We ran r2SCAN on an In atom (bonded to 5 O; 2.53 Å from the defect) at an O vacancy (charge +2; the missing O was bonded to 3 In; nearest metals In at 2.1 Å, In at 2.5 Å, In at 2.8 Å, Zn at 3.0 Å and Zn at 3.3 Å) in amorphous In-Zn mixed oxide with a molar In-to-Zn ratio of 2:1 (remark: such values missed their lab check, which had only other elements; a learned potential made the glass; includes a lasting rearrangement of the glass) and found that its C_Q (e²qQ/h) of ¹¹⁵In is 162 MHz and its electric field gradient asymmetry parameter is 0.44.